First-principles data

4H-SiC (P63mc) with P on 0.781% of the C sites (3.8×10²⁰ cm⁻³), periodic array of neutral dopants, site beside 4 Si (quasi-cubic), at the undoped r2SCAN lattice, a competing form, moved to the site beside 4 Si (hexagonal), site symmetry 3m by DFT-r2SCAN (remark: not checked against measurements) -> energy relative to the preferred configuration with 3m site symmetry 0.00 eV, ⟨d_NN⟩ around P 2.145 Å, min. NN distance of P 2.141 Å, longest bond distance from P to its first coordination shell 2.156 Å, P off-center displacement 0.00 Å
4H-SiC (P63mc) with In on 2.78% of the C sites (1.3×10²¹ cm⁻³), periodic array of neutral dopants, site beside 4 Si (hexagonal), at the undoped r2SCAN lattice, a competing form, moved to the site beside 4 Si (quasi-cubic), site symmetry 3m by DFT-r2SCAN (remark: not checked against measurements) -> energy relative to the preferred configuration with 3m site symmetry 0.10 eV, ⟨d_NN⟩ around In 2.268 Å, min. NN distance of In 2.245 Å, longest bond distance from In to its first coordination shell 2.276 Å, In off-center displacement 0.07 Å, magnetic moment per dopant atom 0.72 Bohr magnetons
4H polytype of SiC (P6₃mc) with aluminum substituted for 2.08% of its carbon atoms (1.0×10²¹ dopants per cm³), periodic array of neutral dopants, site beside 4 Si (hexagonal), at the undoped r2SCAN lattice, a competing form, moved to the site beside 4 Si (quasi-cubic), site symmetry 3m by DFT-r2SCAN (remark: not checked against measurements) -> energy relative to the preferred configuration with 3m site symmetry 0.01 eV, ⟨d_NN⟩ around Al 2.202 Å, min. NN distance of Al 2.194 Å, longest bond distance from Al to its first coordination shell 2.205 Å, Al off-center displacement 0.03 Å, magnetic moment per dopant atom 1 Bohr magnetons
InP:C (F-43m, N_C = 6.1×10²⁰ cm⁻³, 3.12% of In sites), periodic array of neutral dopants, at the undoped r2SCAN+rVV10 lattice, a competing form, site symmetry -43m by DFT-r2SCAN (remark: not checked against measurements) -> energy relative to the preferred configuration with 3m site symmetry 0.23 eV, ⟨d_NN⟩ around C 2.023 Å, C off-center displacement 0.00 Å